Computed values

crystal & case & theory & remark & result \\
\hline
isolated K atom on defective free-standing ML 1T-HfS2 (one V_S, upper S sublayer) & adsorption geometry, approach from the underside & r²SCAN+rVV10 & this method missed its lab check & z − z_mid, with z_mid the mid-plane of the sheet -3.66 Å \\
one gold atom on free-standing monolayer 1H-MoSe2 with oxygen in place of one selenium of the upper face & adsorption geometry, approach from the underside & r²SCAN+rVV10 & this method missed its lab check & z − z_mid, with z_mid the mid-plane of the sheet -3.71 Å \\
one hafnium atom on free-standing monolayer 1H-MoS2 with oxygen in place of one sulfur of the upper face & adsorption geometry, approach from the underside & r²SCAN+rVV10 & this method missed its lab check & z − z_mid, with z_mid the mid-plane of the sheet -3.17 Å \\
1H-MoSe2 monolayer, free-standing, with one top-side Se point vacancy and one Ir atom & adsorption geometry, approach from the underside & r²SCAN+rVV10 & this method missed its lab check & z − z_mid, with z_mid the mid-plane of the sheet -2.70 Å \\
isolated Rh atom on defective free-standing ML 1T-TiS2 (one V_S, upper S sublayer) & adsorption geometry, approach from the underside & r²SCAN+rVV10 & this method missed its lab check & z − z_mid, with z_mid the mid-plane of the sheet -1.60 Å \\
one Sn atom on free-standing monolayer h-BN with a 21.8° tilt boundary of pentagons and heptagons, with B-B bonds & at the transition state for passing through & r²SCAN+rVV10 & - & z − z_mid, with z_mid the mid-plane of the sheet 0.06 Å; q_Bader(Sn) 0.72 e; Hirshfeld moment on Sn 0.00 Bohr magnetons; total spin moment of the cell 0 Bohr magnetons; shortest Sn–N interatomic distance 1.99 Å; shortest Sn–B interatomic distance 2.07 Å \\
one chromium atom on free-standing monolayer 1H-WSe2 with oxygen in place of one selenium of the upper face & adsorption geometry, approach from the underside & r²SCAN+rVV10 & this method missed its lab check & z − z_mid, with z_mid the mid-plane of the sheet -3.48 Å \\
isolated Sn atom on defective free-standing ML 1T-ZrS2 (one V_S, upper S sublayer) & at the saddle point for penetration through the sheet & r²SCAN+rVV10 & - & z − z_mid, with z_mid the mid-plane of the sheet -1.41 Å; q_Bader(Sn) 0.27 e; Hirshfeld moment on Sn 0.01 Bohr magnetons; total spin moment of the cell 0 Bohr magnetons; shortest Sn–S interatomic distance 2.37 Å; shortest Sn–Zr interatomic distance 2.77 Å \\